| crystal | space group | case | method | remark | result |
|---|---|---|---|---|---|
| Sn2Ge3SiN8 | C2/m | - | DFT (PBE) | - | atomic volume 11 Å3/atom |
| Ba2O6TiZr | P4/mmm | - | DFT (PBEsol) | doubtful | me* 0.67 m_0 |
| Y2CdZrO6 | P21/c | +3% uniaxial strain along [100] | DFT (LDA) | - | theoretical direct band gap 1.820 eV |
| GaIn2N4Sc | Cm | - | GLLB-SC | - | me* 0.18 m_0 |
| Cu3Se2Te | P3m1 | - | DFT (PBEsol) | - | lattice parameter along the a axis 3.969 angstrom; length of lattice vector c 17.89 angstrom; ρ 6.479 g/cc; mean nearest-neighbour distance 2.424 angstrom; shortest Cu–X distance (X in the first shell) 2.355 angstrom; maximum first-shell Cu–neighbour separation r_max 2.682 angstrom |
| Ga2AlN3 | P3m1 | +1% biaxial strain in the (0001) plane | DFT (PBE) | - | me* 0.19 m_0 |
| hexagonal close-packed thallium | - | - | PW91 | - | density of electronic states g(E) within roughly 0.2 eV on either side of the Fermi level 0.441 states/eV per atom; mean carrier speed at the Fermi energy 10.72 10⁵ m/s |
| ZrO2 | Pca21 | +0.5% biaxial strain in the (001) plane | rigid-ion Morse (force field) | - | E_strain 1.093 meV per atom; average in-plane stress (tensile positive) 3.048 GPa |